Calculated properties

| Crystal | Space group | System | Method | Remark | Result |
|---|---|---|---|---|---|
| diamond (C) | - | Pt_C defect, charge -2, spin 1, about C3v symmetry | r2SCAN on HSE06 geometries | the ground state is unsure | integrated spin density summed over all C sites 1.42 electrons; integrated spin density summed over all Pt sites 0.58 electrons |
| o-HfO2 | Pca21, orthorhombic | nearest-neighbor C_O–Sc_Hf pair, charge 0, spin 1/2, on the O site with 3 Hf at a mean 2.10 Å, about C1 symmetry | PBEsol on HSE06 geometries | this charge is never the stable one; the electron may be partly the host's own | integrated spin density summed over all C sites 0.56 electrons; integrated spin density summed over all Hf sites 0.15 electrons; integrated spin density summed over all O sites 0.28 electrons; integrated spin density summed over all Sc sites 0.01 electrons |
| 4H-SiC | P63mc | C on Si's site next to N on C's site, 4H polytype, charge 0, spin 1/2, on the hexagonal site of C and the quasi-cubic site of Si, about Cs symmetry | PBEsol on HSE06 geometries | - | integrated spin density summed over all C sites 0.69 electrons; integrated spin density summed over all N sites 0.02 electrons; integrated spin density summed over all Si sites 0.29 electrons |